| Crystal | Symmetry | System | Theory | Remark | Surface energy γ [J m⁻²] |
|---|---|---|---|---|---|
| ordered PbS0.5Se0.5 | R-3m | (11-20) facet, d_slab = 8.5 Å | r2SCAN meta-GGA | doubtful: it includes the strain energy of another functional's geometry | 0.3 |
| Ga3Al2PAs4 | R3m | (11-20) facet, d_slab = 8.1 Å | GGA-PBE | - | 0.6 |
| MgIn5 | P-62m | (10-10) facet, d_slab = 5.0 Å | AM05 | doubtful: it includes the strain energy of another functional's geometry | 0.5 |
| CsKBr2 | R-3m | (11-20) surface, 9.9 Å film | GGA-PBEsol | doubtful: it includes the strain energy of another functional's geometry | 0.2 |